Simulation summary

Ca substituting for Al at the (10-14) twin boundary in corundum Al2O3, substituting for Al 2.7 Å from the boundary plane, charge -1, one solute atom per 0.67 nm² | r2SCAN meta-GGA (remark: not checked against measurements; no finite-size charge correction; the two grains differ in potential) | energy of the segregated solute minus that of the solute on a substitutional site in bulk Al<sub>2</sub>O<sub>3</sub> -0.29 eV